{"compound": "InSb3S6", "space_group": "Cmc21", "system": "sheet, 2 layers", "method": "HSE06+D3", "average nearest-neighbor distance ⟨d_NN⟩ [Å]": 2.447, "distance between the outermost atomic planes [Å]": 13.18, "mean spacing of neighbouring layers [Å]": 7.104}
{"compound": "PdWP2", "space_group": "P6_3/mmc", "system": "Se-on-P substitution, 1-in-16 replacement", "method": "r2SCAN+SOC", "density of electronic states g(E) within roughly 0.4 eV on either side of the Fermi level [states/eV per atom]": 0.277}
{"compound": "CdSnAsSb", "space_group": "R3m", "system": "Zn-on-Cd substitution, 1-in-7 replacement", "method": "SevenNet-l3i5 (machine-learned potential)", "substitution energy [eV]": -0.14}
{"compound": "TiMoCu", "space_group": "P4/nmm", "method": "PBEsol", "lowest optical phonon frequency at Γ (imaginary shown as negative) [cm-1]": 119.0}